Calculated properties

According to r2SCAN+rVV10, the etch step (*Si)SiHCl2 + HF(g) → *SiH + SiHCl2F(g) (HF breaking the last Si-Si back bond) on Si(111), with one H on each top Si atom (1.15 nm² cell) (remark: not checked against measurements) has an initial-state adsorption energy E_ad (negative for binding) of -0.23 eV, an energy of the separated products relative to the separated reactants of -1.13 eV, a reaction energy before product desorption (relative to isolated reactants) of -1.33 eV and a desorption energy E_des of the volatile product of 0.20 eV.